Computed values

Crystal  Symmetry  Case  Theory  Formation enthalpy [eV per atom]
monoclinic Lu3Te4  C2/m  -  r2SCAN+D4  -1.5
tetragonal BeAlP2  I-42d  -  r2SCAN  -0.3
rhombohedral SrTiF6 (strontium hexafluorotitanate)  R-3  -  PBE0  -3.8
tetragonal KIn4  I4/mmm  -  r2SCAN+rVV10  -0.2
triclinic Hg9O8F2  P-1  spin-unpolarized  r2SCAN+D4  -0.6
trigonal Li2PtI6  P-31m  -  r2SCAN+rVV10  -0.7
monoclinic SbAs3Se6  P21  -  r2SCAN+rVV10  -0.2
orthorhombic Rb2FePd2Se4  Fmmm  -  r2SCAN+rVV10  -0.8